First-principles data

barium magnesium carbonate [R3̄, rhombohedral] by r²SCAN -> shear modulus G 35 GPa, modulus of elasticity in tension 91 GPa
LuIrGa₂ [Cmcm, orthorhombic] by r²SCAN -> shear modulus G 41 GPa, modulus of elasticity in tension 110 GPa
calcium lanthanum sulphide [I4̄2d, tetragonal] by r²SCAN -> shear modulus G 35 GPa, modulus of elasticity in tension 90 GPa [measured: CaLa2S4 (cubic Th3P4 type, I-43d): Young's modulus 96 GPa (ceramic)]
RhPd₂PtZn₄ [I4/mmm, tetragonal] by r²SCAN -> shear modulus G 65 GPa, modulus of elasticity in tension 175 GPa
NiZnGe [P4/mbm, tetragonal] by r²SCAN -> shear modulus G 61 GPa, modulus of elasticity in tension 159 GPa
V₂FeB₂H [P4/mbm, tetragonal] by r²SCAN -> shear modulus G 195 GPa, modulus of elasticity in tension 467 GPa
α-W2C [P-3m1] by r²SCAN -> shear modulus G 164 GPa, modulus of elasticity in tension 423 GPa [measured: W2C (Fe2N type): Young's modulus 421 GPa]
LiEu₂NiN₂ [Pmmm, orthorhombic] by r²SCAN -> shear modulus G 44 GPa, modulus of elasticity in tension 113 GPa
Zr₃Co₃Ge₃H₂ [P6̄2m, hexagonal] by r²SCAN -> shear modulus G 97 GPa, modulus of elasticity in tension 245 GPa
alpha-dilithium oxide by r²SCAN -> shear modulus G 76 GPa, modulus of elasticity in tension 177 GPa [measured: Young's modulus 140 GPa (ceramic)]
K₂P₃ [Fmmm, orthorhombic] by r²SCAN+rVV10 -> shear modulus G 11 GPa, modulus of elasticity in tension 29 GPa
rhenium [Pm3̄n, cubic], non-spin-polarized by GGA-PBE -> shear modulus G 85 GPa, modulus of elasticity in tension 236 GPa [measured: Re (P63/mmc): shear modulus 174.5 GPa (296 K), Young's modulus 462 GPa (298 K)]
C20Sb3O2F5 [P1] by r²SCAN+rVV10 -> shear modulus G 61 GPa, modulus of elasticity in tension 148 GPa
delafossite AgRhO2 [R-3m] by r²SCAN -> shear modulus G 39 GPa, modulus of elasticity in tension 110 GPa
zirconium monoboride [P6̄m2, hexagonal], non-spin-polarized by GGA-PBE -> shear modulus G 88 GPa, modulus of elasticity in tension 222 GPa
γ''-NbNi₃ [I4/mmm, tetragonal] by r²SCAN -> shear modulus G 96 GPa, modulus of elasticity in tension 254 GPa
sodium triborate [P2₁, monoclinic] by r²SCAN+rVV10 -> shear modulus G 52 GPa, modulus of elasticity in tension 131 GPa
KVMoO₆ [Cm, monoclinic] by r²SCAN+rVV10 -> shear modulus G 32 GPa, modulus of elasticity in tension 81 GPa
SrNi [P6₃/mmc, hexagonal] by r²SCAN -> shear modulus G 15 GPa, modulus of elasticity in tension 38 GPa
Li₂ZnGe [F4̄3m, cubic] by r²SCAN -> shear modulus G 49 GPa, modulus of elasticity in tension 114 GPa
SrPbI [P4/nmm, tetragonal] by r²SCAN -> shear modulus G 16 GPa, modulus of elasticity in tension 40 GPa
Ba₆O₅(OH)₂ [P1, triclinic] by r²SCAN -> shear modulus G 27 GPa, modulus of elasticity in tension 71 GPa
LuMnCoSi₂ [I4̄m2, tetragonal] by r²SCAN -> shear modulus G 81 GPa, modulus of elasticity in tension 202 GPa
rhenium(II) oxide [Pm3̄m, cubic] by GGA-PBE -> shear modulus G 103 GPa, modulus of elasticity in tension 279 GPa